DFT results

According to DFT-r2SCAN, PtNi3 in R-3m (under +3% shear between [1-100] and [0001]) has a mean NN distance of 2.467 Å, a smallest first-neighbour distance of nickel of 2.419 Å and a maximum first-shell Ni–neighbour separation r_max of 2.664 Å.
According to DFT-r2SCAN, La4N2S3 in C2/c (+3% strain along the [010] axis, no transverse cell relaxation) has a mean NN distance of 2.560 Å, a smallest first-neighbour distance of nitrogen of 2.343 Å and a maximum first-shell N–neighbour separation r_max of 2.431 Å.
At the DFT-r2SCAN level, nickel monophosphide in Cmcm (at the lattice parameters of MoP) shows a mean NN distance of 2.268 Å and an average Ni-site bond length (7 nearest neighbors) of 2.483 Å.
At the DFT-r2SCAN level, Ta2Mo3 in I4/mmm (on the lattice of W2Mo3) shows a mean NN distance of 2.708 Å and an average Ta-site bond length (8 nearest neighbors) of 2.749 Å.
At the DFT-r2SCAN level, zirconium diselenide in P21/m (at the lattice parameters of ZrS2) shows a mean NN distance of 2.609 Å and a Se-site bond distance averaged over the first neighbor shell of 2.674 Å.
According to DFT-r2SCAN, Zr3AlC2 in P63/mmc (on the lattice of Ti3AlC2) has a mean NN distance of 2.257 Å and a Zr-site bond distance averaged over the first neighbor shell of 2.187 Å.
According to DFT-r2SCAN, barium orthogermanate in Fddd (at the lattice parameters of Ba2SiO4) (remark: doubtful: two programs disagree under PBEsol) has a mean NN distance of 2.001 Å and an average Ge-site bond length (4 nearest neighbors) of 1.759 Å.
At the DFT-r2SCAN level, In2Al5As6Sb in R3m (under biaxial strain of -2.25% in the (0001) plane, other dimensions fixed) shows a mean NN distance of 2.475 Å, a smallest first-neighbour distance of antimony of 2.619 Å and a maximum first-shell Sb–neighbour separation r_max of 2.684 Å.